Simulation summary

## AgBaCrNaO8V2 (P3m1, No. 156)
PET-OMat-S (machine-learned potential) results
cell volume per atom: 15 Å³/atom

## Hf4N3 (R-3m, No. 166), -1.5% biaxial strain parallel to (0001)
MACE-MPA-0 (machine-learned potential) results
cell volume per atom: 13 Å³/atom

## ordered Hf0.5Zr0.5TiPd (P4mm, No. 99)
SevenNet-0 (machine-learned potential) results
cell volume per atom: 18 Å³/atom

## Bi2Pb7 (P-31m, No. 162), -2.4% biaxial strain parallel to (0001)
r2SCAN+SOC results
cell volume per atom: 32 Å³/atom

## ScNbO4 (scandium orthoniobate) (C2/c, No. 15)
HSE06 results
cell volume per atom: 11 Å³/atom

## Fe2MgMnN (P4/mmm, No. 123), -1% biaxial strain parallel to (001)
LDA results
remark: doubtful
cell volume per atom: 10 Å³/atom

## Co2AlGe (Fm-3m)
BEEF-vdW results
cell volume per atom: 12 Å³/atom

## ordered Zr0.25Ti0.75V2N (I4mm, No. 107)
PBEsol results
cell volume per atom: 12 Å³/atom

## Nb3V2Te4 (Cm)
r2SCAN results
cell volume per atom: 21 Å³/atom

## Co2Ga2HfIr2Mn (P-4m2, No. 115)
PBEsol results
cell volume per atom: 13 Å³/atom

## FeGaMnW (P4_222, No. 93), at 10 GPa
r2SCAN results
cell volume per atom: 12 Å³/atom

## CaPt6Ti (P4/mmm, No. 123)
r2SCAN results
cell volume per atom: 16 Å³/atom

## AsPdTeV2 (P2_1/m, No. 11)
SG4 results
cell volume per atom: 17 Å³/atom

## HfTiNbGa (P4mm)
PET-MAD-S 1.6 (machine-learned potential) results
cell volume per atom: 18 Å³/atom

## TiZrAl4 (F-43m)
PET-OMAD-S (machine-learned potential) results
cell volume per atom: 17 Å³/atom

## AgAl6Ba (P4/mmm, No. 123)
WC results
cell volume per atom: 21 Å³/atom